Computed values

- a-InGaZnO4 at a low density of 5.24 g/cm³, O atom (bonded to 1 In, 1 Ga and 1 Zn; 2.56 Å from the defect) at interstitial H (charge -1; as a hydroxyl; nearest metals Ga at 2.6 Å, In at 2.7 Å, In at 2.7 Å, In at 2.9 Å and Zn at 3.0 Å): LAK on r²SCAN geometries (remark: such values missed their lab check; a learned potential made the glass; metals trap two of the electrons, and in HSE06 such forms are almost never as stable as charge +1; includes a lasting rearrangement of the glass) ¹⁷O QCC (C_Q) 4.31 MHz
- monoclinic HfO2 (P21/c), As on O's site, charge 0, spin 1/2, on the O site with 3 Hf at a mean 2.08 Å, about C1 symmetry, nucleus: Hf with 6 O at 2.02 to 2.24 Å and 1 As at 2.79 Å, 2.79 Å from the atom with the most spin: DFT-HSE06 (remark: this charge is never the stable one) spin density integrated over the atom's Voronoi cell 0.040 electrons, net s-electron spin within the atom's projector augmented-wave sphere 0.001 electrons, p-orbital spin population in the atom's PAW sphere 0.001 electrons, N_d↑ − N_d↓ in the atom's PAW sphere 0.025 electrons
- gas-phase dissociation In(EtCp)Me2⁺ (rearranged) → InMe2⁺ + EtCp: ωB97M-V//ωB97X-D3(BJ) (remark: not checked against measurements) 0 K dissociation energy 1.24 eV
- monoclinic zirconia, H-H pair (H_i–H_i), charge 0, C1 symmetry, atom: one of the defect's two H, with 1 H and 1 Zr as neighbours: DFT-r2SCAN angle between the adjacent H–H and H–Zr bonds 75 °
- formation of CoH2(CO)3 from Co(CO)3 and H2 by gas-phase oxidative addition: ωB97X-D3(BJ) transition-state entropy at 298 K and 1 bar (relative to the separated reactants, doublet path, step 2 of 2) -113.4 J/(mol K), zero-point contribution to the transition-state enthalpy (relative to the separated reactants, doublet path, step 2 of 2) 8.7 kJ/mol
- H3PO4-aided reaction of Si(NH2)2F-N(SiH3)2 (SiN cluster model) with liquid water to break the Si-N bond, 1 M etchant, 3 more waters treated explicitly, associative channel: PBE0-D3(BJ)/SMD//B3LYP-D4 (remark: this method missed its lab check; ωB97M-V's Si-N barriers are far below those from measured etch rates) ΔG‡ at 25 °C (maximum rise in G from the reactants or any prior minimum) 24.6 kJ/mol, log10 of the Eyring rate constant per bond (s⁻¹) at 25 °C and 1 M etchant 8.5
- Rb–Y pair (neutral atoms, isolated), state: lowest found, energy reference: free atoms: scalar-relativistic LDA (remark: not checked against measurements) V(r = 2.2 Å) 2.330 eV, V(r = 2.4 Å) 0.972 eV, V(r = 2.6 Å) 0.286 eV, V(r = 2.8 Å) -0.089 eV, V(r = 3 Å) -0.296 eV, V(r = 3.25 Å) -0.402 eV
- Al(C2H5)Cl2 adsorbed on Al/Co-terminated CoAl(110): detailed balance with unit sticking on RPBE//rev-vdW-DF2 (remark: the same calculation in rev-vdW-DF2 missed its lab check on binding energies; some starts fell apart, so it may be short-lived) log10(k_d/s⁻¹) for desorption at 200 °C 10.0, log10(k_d/s⁻¹) for desorption at 300 °C 11.2, log10(k_d/s⁻¹) for desorption at 400 °C 12.0
- gas-phase dissociative electron attachment e⁻ + SbH2(OiPr) → SbH2⁻ + OiPr: r²SCAN-D4//ωB97X-D3(BJ) (remark: not checked against measurements) thermodynamic threshold energy at 0 K 1.29 eV
- bare m-WO3(001) surface, ordered monolayer of the thiol C11H24OS (R-SH → RS* + H*, R = 11-hydroxyundecyl, H* on a surface anion): rev-vdW-DF2 (remark: not checked against measurements; a small difference, which magnifies errors; at one density or more, protons moved, so the layer isn't quite the equation's product) incremental reaction energy per added molecule (1.84 → 3.69 nm⁻², negative if exothermic) -2.1 eV
- the gas-phase dissociation Mo(NtBu)2(OH) → Mo(NtBu)2 + OH: B2GP-PLYP-D3(BJ)//ωB97X-D3(BJ) (remark: not checked against measurements; a ground state's spin is unsure) bond dissociation energy (BDE) at 0 K 4.87 eV
- an O vacancy near the interface of orthorhombic Hf0.5Zr0.5O2(100) on amorphous SiO2, 0.3 Å into the orthorhombic Hf0.5Zr0.5O2 from interface 2, total charge +1, reaction: H in the O vacancy → the vacancy + H on a nearby anion: DFT-r2SCAN (remark: one path at one site in one model; not checked against measurements) activation energy of the forward reaction 2.21 eV, backward barrier 1.12 eV, energy change of the reaction (products minus reactants) 1.09 eV
- clean (110) surface of InP, reaction Te (adatom) + P (top layer) → Te (top layer) + P (adatom) (an adatom's exchange into the top layer), 1.47 nm² slab cell: transition-state theory on RPBE//r²SCAN+rVV10 (remark: not checked against measurements; a lower path may exist) common logarithm of the reaction rate constant over the barrier (s⁻¹) at T = 400 °C 1.4, common logarithm of the reaction rate constant over the barrier (s⁻¹) at T = 550 °C 3.5, common logarithm of the reaction rate constant over the barrier (s⁻¹) at T = 700 °C 4.9
- TiN(111), with a full layer of O in the places of the next N, and H on one O in three, reaction O-H* + MoCp2H2 → O-MoH2(C5H5)* + CpH (MoCp2H2 = bis(cyclopentadienyl)dihydridomolybdenum), 0.93 nm² cell: r²SCAN+rVV10 (remark: not checked against measurements) E(separated products) − E(separated reactants) 0.54 eV
- gaseous Sn(CH2SiMe3)Cl3, name: trichloro(trimethylsilylmethyl)tin: binary-encounter-Bethe (BEB) theory on Hartree-Fock orbitals with an ωB97M-V threshold (remark: not checked against measurements) σ_max (total electron-impact ionization) 25.9 Å², electron energy at the ionization cross section maximum 71 eV
- zb-Al0.83Sc0.17N:In with In on 2.08% of cation sites, relaxed lattice parameters and positions (zero stress), one Al39Sc8InN48 SQS, no configurational averaging: DFT (LDA) (remark: not checked against measurements) a-axis lattice parameter 4.431 Å